{"compound": "TaRhCoZn", "space_group": "I-4m2, #119", "method": "HSE06", "theoretical band gap [eV]": 0.0}
{"compound": "Pb4C3Ge", "space_group": "I-42m", "method": "PBEsol", "formation energy [eV/atom]": 1.3}
{"compound": "TaMo4", "space_group": "I4/m, #87", "system": "+1.2% biaxial strain in the (001) plane", "method": "HSE06", "remark": "without LO-TO splitting", "highest zone-center phonon frequency [cm-1]": 263}
{"compound": "Sr2AgMg", "space_group": "Amm2, #38", "method": "PBEsol", "formation energy [eV/atom]": -0.1}
{"compound": "Sn2MoS3Te3", "space_group": "P3m1, #156", "method": "rVV10", "lowest optical phonon at the zone centre (negative if imaginary) [cm⁻¹]": 14.57}
{"compound": "ordered Ba0.5Ca0.5F2", "space_group": "I4_1/amd, #141", "method": "r2SCAN", "volume [Å³/atom]": 16}
{"compound": "MoAs", "space_group": "P63/mmc", "method": "HSE06", "density of states within about 0.2 eV of the Fermi level [states/eV per atom]": 0.324}
{"compound": "ordered Zn0.5Cd0.25Hg0.25S0.75Se0.25", "space_group": "Amm2, #38", "system": "+2.25% biaxial strain in the (100) plane", "method": "ωB97X", "volume [Å³/atom]": 24}